First-principles data

With DFT-PBEsol, we obtain for MgAl (R$\bar{3}$m) a volume of 19.1 Å³ per atom.
With SevenNet-0+D3(BJ) (machine-learned potential), we obtain for Cd$_{2}$MnZnTe$_{4}$ (Cm) (under uniaxial strain of +2% in the [100] direction) a volume of 31.9 Å³ per atom.
With DFT-PBE, we obtain for MgCdZnO3 (Imm2) (+3% uniaxial strain along [100], other dimensions held) (remark: doubtful) a mean electronic relative permittivity of 5.159 and a long-wavelength refractive index (mean over directions) of 2.271.
Calculations on Cr$_{2}$OTeI$_{2}$ (Pmm2) with DFT-PBEsol yield a density of states within about 0.2 eV of the Fermi level of 0.542 states/eV per atom, a spin polarisation near the Fermi level of 88.66 % and a largest spin moment on one atom of 3.780 μB.
With PET-OMat-S (machine-learned potential), we obtain for Nb$_{2}$WRuO$_{8}$ (Cmm2) ((001) biaxial strain, ε = +2%) an energy relative to the unstrained cell of 9.148 meV/atom and a mean in-plane stress, positive in tension of 6.199 GPa.
Calculations on MgGeZnO$_{3}$ (P3m1) with DFT-PBEsol yield a volume of 13.1 Å³ per atom.
Calculations on SiO2 (P6222) (at 2.5 GPa) with DFT (LDA) (remark: doubtful) yield a hole mass (harmonic mean over directions) of 2.613 m_e.
Calculations on Mo$_{4}$S$_{5}$SeTe$_{2}$ (P3m1) with rev-vdW-DF2 yield a lattice constant a of 3.273 Å, a lattice constant c of 25.67 Å, a density of 6.126 g/cm³, a mean distance to the nearest neighbour of 2.482 Å, a shortest distance from Mo to its first shell of neighbours of 2.412 Å and a longest distance from Mo to its first shell of neighbours of 2.713 Å.
With DFT-PBE, we obtain for Mg$_{4}$In$_{2}$SbAs (P4/mmm) a computed band gap of 0.00 eV.
Calculations on BAlSb2 (R3m) (+1% biaxial strain in the (0001) plane, other dimensions held) with vdW-DF-C09 yield a computed band gap of 0.00 eV.
Calculations on HfZrSi2O8 (I-4m2) (-2.4% uniaxial strain along [100]) with PET-OMat-S (machine-learned potential) yield an energy relative to the unstrained cell of 7.203 meV/atom and a uniaxial stress, positive in tension of -8.924 GPa.
With PBE+U, we obtain for PbV$_{3}$O$_{7}$ (P2$_{1}$/m) a volume of 12.4 Å³ per atom.
Calculations on Ti2Au3In3 (Amm2) with DFT-PBE yield a density of states within about 0.2 eV of the Fermi level of 0.643 states/eV per atom.
Calculations on WMoN$_{2}$ (P3m1) ((0001) biaxial strain, ε = -1.6%) with PET-OMat-S (machine-learned potential) yield an energy relative to the unstrained cell of 12.85 meV/atom and a mean in-plane stress, positive in tension of -12.87 GPa.
With DFT (r2SCAN), we obtain for Li$_{2}$FeTe$_{2}$ (P$\bar{4}$m2) (alternating spin-up and spin-down (110) planes) (remark: doubtful: it includes the strain energy of another functional's geometry) an energy relative to the ferromagnetic start of -121.4 meV per Fe atom.
With vdW-DF-cx, we obtain for SrCaFeBiO$_{6}$ (F$\bar{4}$3m) (lattice fixed to that of BaCaFeBiO$_{6}$) (remark: doubtful) a density of states within about 0.2 eV of the Fermi level of 0.170 states/eV per atom and a spin polarisation near the Fermi level of -79.23 %.